When a free-standing (001) film of 6 cation layers cut from monoclinic (P21/c) HfO2 (with 2 NH3 taken up on each face per 26 Å² cell) is calculated with one-shot HSE06 on r²SCAN+rVV10 orbitals and geometries (remark: not checked against measurements; sensitive to the arrangement of H), the ΔIP vs. bare film (bulk VBM reference, mean of both surfaces) is -3.23 eV.
When a free-standing (101) slab of polar orthorhombic (Pca21) ZrO2 with 8 cation layers (polar axis c, at +1.5% biaxial strain, with 1 × (OH⁻ added on the positive face and H⁺ added on the negative face) per 38 Å² cell) is calculated with one-shot HSE06 on r²SCAN+rVV10 orbitals and geometries (remark: not checked against measurements; sensitive to the arrangement of H), the ΔIP vs. bare film (bulk VBM reference, mean of both surfaces) is 0.20 eV.